formula	symmetry	system	method	result
monoclinic KInP2S7	C2	at 2 GPa	r2SCAN+D3(BJ)	electron band mass 1.20 m_0
trigonal Y2Pt4PbGa	P-3m1	-	HSE06	calculated energy band gap 0.0 eV